DFT results

crystal & case & theory & remark & ΔG at 25 °C [kJ mol⁻¹] \\
\hline
the aqueous reaction H2O + SiF(OH)2(OSiH3) → HF + Si(OH)3(OSiH3) & undissociated molecules at 1 mol/L in pure water, no explicit solvent & PBE0-D3(BJ)/SMD//B3LYP-D4 & checked against only a few measurements; the continuum hydrates HF too weakly & 31.6 \\
the aqueous reaction H13FSi9 (SMILES F[Si]12[SiH2][SiH]3[SiH2][SiH]([SiH2][SiH]1[SiH2]3)[SiH2]2) + H2O → H15FOSi9 (SMILES O[Si]1(F)[SiH2][SiH]2[SiH2][SiH]([SiH3])[SiH2][SiH]1[SiH2]2) & undissociated molecules at 1 mol/L in pure water, no explicit solvent & ωB97M-V/C-PCM//B3LYP-D4 & checked against only a few measurements & -77.4 \\